DFT results

B4FeNiW4 (C2/m)
functional: LDA
remark: doubtful: it includes the strain energy of another functional's geometry
ΔEf: -0.52 eV atom⁻¹

C3Ge3PbSi5 (P3m1)
functional: GGA-PBEsol
ΔEf: 0.46 eV atom⁻¹